[transition-state theory with Eckart tunneling on PW6B95-D3(BJ)//ωB97X-D3(BJ)] the gas-phase abstraction Pt(CH3)2(CO)2 + NH2 → Pt(CH2)(CH3)(CO)2 + NH3 (remark: not checked against measurements): log10 rate constant (cm3 molecule-1 s-1, 100 °C, high-P limit) = -15.6, log10 rate constant (cm3 molecule-1 s-1, 200 °C, high-P limit) = -15.1, log10 rate constant (cm3 molecule-1 s-1, 300 °C, high-P limit) = -14.8, log10 rate constant (cm3 molecule-1 s-1, 400 °C, high-P limit) = -14.5
[HISS] Cl interstitial in amorphous In-Ga-Zn-O (In:Ga:Zn = 2:1:1), site mean, E_F set to the CBM, μ = ½E(Cl2) (remark: a learned potential made the glass; not checked against measurements): formation energy of the defect in the -1 charge state = -1.39 eV
[r2SCAN] amorphous In-Ga-Zn-O (In:Ga:Zn = 1:4:1), Ga atom (bonded to 5 O; 2.72 Å from the defect) at interstitial H (charge +1; as a hydroxyl; nearest metals Ga at 2.2 Å, Zn at 2.4 Å, Ga at 2.7 Å, In at 2.8 Å and In at 2.9 Å) (remark: not checked against measurements; a learned potential made the glass; without the cell's charged background, about 0.2 eV higher per unit of positive charge; with the core hole its sign may differ): initial-state Ga 1s core-level shift (CLS) from the mean Ga binding energy in the defect-free film = 0.28 eV, Ga 1s binding energy shift without final-state effects, relative to the same atom in the absence of the defect = 0.32 eV
[r²SCAN+rVV10] Na-B co-doped wurtzite ZnO with 25% Na and 25% B on the cation sites, zero stress, one Zn24Na12B12O48 special quasirandom structure (SQS), single-domain: clamped-ion term e33^(0) = -0.39 C/m², internal-strain part of the piezoelectric stress constant e33 = 1.44 C/m², unrelaxed-ion elastic constant C33 = 292 GPa